DFT results

BiGeOsO6 (P312) | r2SCAN | formation energy: -1.41 eV per atom
monoclinic CuFeO2 (Cc, No. 9) | r²SCANh | calculated least direct gap: 1.43 eV | density: 5.41 g/cm³ [expt.: CuFeO2 (delafossite, R-3m): density = 5.503 g/cm³ (calculated from lattice constants, X-ray cell)]
rhombohedral As3TlZn4 (R-3m, No. 166) | r²SCAN+rVV10 | bulk modulus: 52 GPa
NiMn2Cr2O8 (Imm2) | r2SCAN | volume: 10.6 Å³ per atom